Computed values

- Mo2Si3C5 (Imm2): DFT-LDA (remark: doubtful: it includes the strain energy of another functional's geometry) formation enthalpy 0.4 eV atom⁻¹
- Sc5Si2Te2(110) (Cmce), 12.9 Å thick film: r2SCAN meta-GGA near-Fermi-level density of states (DOS, window half-width ≈ 0.2 eV) 0.957 states/eV per atom
- Mg2ZnHgTe4 (Pm): HSE06 hybrid DFT theoretical Eg 1.9 eV
- MnP-type ZrTe(110), 5.0 Å thick film: r2SCAN meta-GGA theoretical Eg 0.0 eV